r2SCAN+rVV10 predicts that the reaction Si-Si + NH3 → Si-NH2 + H-Si of one molecule with one Si-Si bond in a-Si:H with 10 at.% H (H₁₂Si₁₀₈ model) (at one 2.45 Å bond picked for a low product, with the attacked Si bonded to 1 H and 3 Si, and the leaving Si to 4 Si at angles of 109°, 119° and 122° to the bond, in the product) (remark: a learned potential made the glass) has a distance between the attacked and leaving Si atoms of 4.02 angstrom, a Si(attacked)–N(molecule) distance of 1.73 angstrom, a distance between the N of the molecule and the transferred H of 4.34 angstrom and a Si···H distance (leaving atom to transferred atom) of 1.49 angstrom.